Computed values

formula & case & method & remark & result \\
\hline
single C atom on free-standing monolayer 1H-WS$_{2}$ with two S vacancies, one per face, as close together as possible & at the transition state for passing through & HSE06-D3(BJ) on r2SCAN+rVV10 geometries & bonds of the sheet break open & computed zone-center energy gap in a periodic sheet of 79 atoms 1.65 eV \\
isolated C atom on unsupported monolayer WSe$_{2}$ (1H phase) with one upper-surface Se vacancy & where it lands from below & HSE06-D3(BJ) on r2SCAN+rVV10 geometries & bonds of the sheet break open & computed zone-center energy gap in a periodic sheet of 80 atoms 1.92 eV \\
one Ar atom on free-standing monolayer 1H-WS2 with a vacancy of one W and three of its S neighbours (cut from the upper face) & in its physisorption well on the upper side & HSE06-D3(BJ) on r2SCAN+rVV10 geometries & the defect has reconstructed, with an atom moved to another site & computed zone-center energy gap in a periodic sheet of 77 atoms 1.39 eV \\
one H$_{2}$ molecule on suspended single-layer 1H-MoTe$_{2}$ containing one Te vacancy on its upper side & in its physisorption well on the upper side & HSE06-D3(BJ) on r2SCAN+rVV10 geometries & the molecule can also react with the sheet & computed zone-center energy gap in a periodic sheet of 62 atoms 1.37 eV \\
isolated He atom on unsupported monolayer WSe$_{2}$ (1H phase) with one upper-surface Se vacancy & in its physisorption well on the upper side & HSE06-D3(BJ) on r2SCAN+rVV10 geometries & - & computed zone-center energy gap in a periodic sheet of 80 atoms 1.74 eV \\
one Cl2 molecule on free-standing monolayer h-BN with a triangular 16-atom hole (ten B and six N) whose 12 rim atoms are replaced by O & the relaxed defect's two sides differ, and one is called the upper, in its physisorption well on the way in from above & r2SCAN+rVV10 & - & computed zone-center energy gap in a periodic sheet of 112 atoms 3.59 eV \\